{"compound": "PbSi₃CGe₃", "space_group": "Pmm2", "method": "PET-MAD-S 1.6 (machine-learned potential)", "arithmetic mean of the Voigt and Reuss shear moduli [GPa]": 47.96, "polycrystalline Young's modulus (Hill) [GPa]": 120.4, "polycrystalline Poisson's ratio ν (Hill average)": 0.256, "longitudinal wave speed c_L in a polycrystal [km/s]": 5.244, "polycrystalline transverse sound velocity [km/s]": 3.005, "Debye temperature (elastic) [K]": 363.9}
{"compound": "PtAl4Si", "space_group": "P4/mmm", "method": "PBEsol", "B_0 [GPa]": 109}
{"compound": "CoPt₅Fe₂", "space_group": "I4/mmm", "method": "LDA+SOC", "net magnetization [μB per atom]": 1.18}
{"compound": "SrCdSi", "space_group": "P6₃/mmc", "system": "on the lattice of SrAgSi", "method": "PBEsol", "bulk resistivity at room temperature [μΩ cm]": 87.2}